Computed values

a-HfO₂ slab with 6.7 surface OH per nm², reaction SiH3Cl → SiH3* + Cl*, 1.19 nm² cell by r²SCAN+rVV10 (remark: not checked against measurements; one patch of a glass that a learned potential made; other bonds change too) → reaction energy (from the separated reactants to the adsorbed products) -1.53 eV
clean (100) surface of TiN, H2O adsorbed on a full inhibitor layer of trimethoxy(propyl)silane (bound by Si(nPr)(OMe)3 → SiC5H13O2* + CH3O*; 1.7 per nm²), 1.78 nm² cell by r²SCAN+rVV10 → shortest distance from the molecule's O to the surface's Ti 2.23 Å, shortest distance from the molecule's H to the surface's O 1.45 Å, elongation of the molecule's most stretched O-H bond on adsorption 9 %, net Bader charge of the adsorbed molecule -0.04 e
amorphous SiO2 with 4.1 OH per nm², reaction [C7H5O2]* + MoO2Cl2 → Cl* + [C7H5O2]MoO2Cl at a full inhibitor layer of benzoic acid (bound by PhCOOH + OH* → C7H5O2* + H2O; 3.4 per nm²), 1.45 nm² cell by ωB97M-V//r²SCAN+rVV10 (remark: not checked against measurements; one patch of a glass that a learned potential made; the by-product is still bonded; the slab has a lower form) → reaction energy (from the separated reactants to an intermediate that still holds the by-product) 0.44 eV
bare Cu(111) slab, tetrakis(dimethylamido)hafnium adsorbed on a full inhibitor layer of 1,3-diisopropylimidazol-2-ylidene (bound by IiPr → IiPr*; 1.3 per nm²), 1.48 nm² cell by rev-vdW-DF2//r²SCAN+rVV10 (remark: not checked against measurements) → molecular adsorption energy (negative if bound) -0.73 eV
clean (110) surface of NiAl, reaction Ru(EtCp)2 → C14H17Ru* + H* (by C-H scission; Ru(EtCp)2 = bis(ethylcyclopentadienyl)ruthenium) at a full inhibitor layer of aniline (bound by aniline → C6H6N* + ½ H2; 4.3 per nm²), less one molecule per cell,, 0.92 nm² cell by optB88-vdW//r²SCAN+rVV10 (remark: not checked against measurements) → transition-state energy (relative to the separated reactants) 0.93 eV, shift of the transition-state energy by the inhibitor (inhibited less uninhibited surface, each at its best site) 0.97 eV, reaction energy (from the separated reactants to the adsorbed products) -0.40 eV
bare Co(0001) slab, reaction C4H10O3P* → C4H10O2P* + O* at a full inhibitor layer of butylphosphonic acid (bound by BuPO3H2 → PC4H10O3* + ½ H2; 5.4 per nm²), 1.47 nm² cell by transition-state theory on r²SCAN+rVV10 (remark: this method missed its lab check on layers' densities and losses; with estimated vibrations) → Arrhenius activation energy of the forward reaction (250 °C) 1.64 eV, log10 of the prefactor of the forward reaction in s⁻¹ (250 °C) 13.3, log10 of the rate constant of the forward reaction in s⁻¹ (250 °C) -2.5, log10 of the forward rate per site in s⁻¹, ignoring the reverse reaction (250 °C) -2.5
bare W(110) slab, reaction C8H20NSi* → CH2* + C7H18NSi* at a full inhibitor layer of (tert-butyl)(dimethylamino)dimethylsilane (bound by SiMe2(tBu)(NMe2) → SiC8H20N* + ½ H2; 2.0 per nm²), 1.48 nm² cell by r²SCAN+rVV10 (remark: this method missed its lab check on layers' densities and losses; the products may lie far above their lowest places) → reaction energy (to the adsorbed products) -0.14 eV
bare Mo(110), reaction Ta(NtBu)(NMe2)3 → C10H26N4Ta* + H* (by C-H scission; Ta(NtBu)(NMe2)3 = (tert-butylimido)tris(dimethylamido)tantalum) at a full inhibitor layer of aniline (bound by aniline → C6H6N* + ½ H2; 2.6 per nm²), 1.54 nm² cell by rev-vdW-DF2//r²SCAN+rVV10 (remark: not checked against measurements; an unconfirmed saddle) → transition-state energy (relative to the separated reactants) 1.04 eV, activation barrier (from the adsorbed state) 1.85 eV, shift of the transition-state energy by the inhibitor (inhibited less uninhibited surface, each at its best site) 4.01 eV
amorphous MoO3 with 4.1 OH per nm² (a model of molybdenum's native oxide), carrying the product of Ru(chd)(CO)3 → Ru(chd)(CO)2* + CO, reaction Ru(chd)(CO)2* + H2 → Ru(chd)(CO)2(H2) (which leaves the surface), 1.46 nm² cell, gas at 10 Pa by transition-state theory on rev-vdW-DF2//r²SCAN+rVV10 (remark: not checked against measurements; its electronic state is in doubt; one patch of a glass that a learned potential made; the precursor's own reaction is doubtful) → Arrhenius activation energy of desorption of the gaseous product (250 °C) 0.70 eV, log10 of the rate constant of desorption of the gaseous product in s⁻¹ (250 °C) 10.0
amorphous Si₃N₄ with F and NH surface densities of 4.3 and 4.3 nm⁻², respectively, reaction N-H* + Hf(NEtMe)4 → N-Hf(NEtMe)3* + HNEtMe (Hf(NEtMe)4 = tetrakis(ethylmethylamido)hafnium), 1.16 nm² cell, gas at 10 Pa by transition-state theory on rev-vdW-DF2//r²SCAN+rVV10 (remark: not checked against measurements; its edge-sharing tetrahedra may be unusually reactive; one patch of a glass that a learned potential made; the slab has a lower form; with estimated vibrations) → Arrhenius activation energy of desorption of the gaseous product (250 °C) 0.40 eV, log10 of the rate constant of desorption of the gaseous product in s⁻¹ (250 °C) 9.6
bare Pt(111), HfCl4 adsorbed on a full inhibitor layer of butylphosphonic acid (bound by BuPO3H2 → PC4H10O3* + ½ H2; 4.8 per nm²), less one molecule per cell,, 1.67 nm² cell by transition-state theory on rev-vdW-DF2//r²SCAN+rVV10 (remark: not checked against measurements; the reference layer relaxed to a lower form; with estimated vibrations) → Arrhenius activation energy of molecular desorption (250 °C) 1.98 eV, log10 of the rate constant of molecular desorption in s⁻¹ (150 °C) -6.4, log10 of the rate constant of molecular desorption in s⁻¹ (250 °C) -1.9, log10 of the rate constant of molecular desorption in s⁻¹ (350 °C) 1.1
a-Al₂O₃ slab with 7.2 surface OH per nm², reaction O-H* + GaCl3 → O-GaCl2* + HCl at a full inhibitor layer of aniline (bound by aniline + OH* → C6H6N* + H2O; 4.5 per nm²), less one molecule per cell,, 1.11 nm² cell, gas at 10 Pa by transition-state theory on r²SCAN+rVV10 (remark: not checked against measurements; one patch of a glass that a learned potential made; the slab has a lower form; with estimated vibrations) → log10 of the rate constant of desorption of the gaseous product in s⁻¹ (250 °C) 11.1, log10 of the reaction probability per collision (250 °C) -1.7